CuInSe2 (P3m1), +2% biaxial strain in the (0001) plane, other dimensions held
functional: DFT-PBEsol
calculated E_gap: 0.00 eV
measured: unstrained CuInSe2 (I-42d): band gap = 1.01 eV